Simulation summary

crystal & space group & system & functional & result \\
\hline
Hf2S & P63/mmc & (10-10) surface, 11.6 Å film & DFT-PBEsol & surface energy per unit area 2.24 J m⁻² \\
HgSe$_{2}$Sn & Cm & freestanding sheet, 3 monolayers & HSE06@PBE & IP 5.77 eV \\
Ti2ZnSi & Pmmm & (110) surface, 6.7 Å film & DFT-PBE & mean density of states in a window of roughly ±0.2 eV centred on E$_{F}$ 1.174 states/eV per atom \\
MoSi$_{4}$W (010) & Cmmm & thickness t = 11.8 Å & DFT-PBE & average nearest-neighbour interatomic distance 2.566 Å; film thickness (nucleus to nucleus) 10.32 Å; shortest nearest-neighbor distance 2.522 Å \\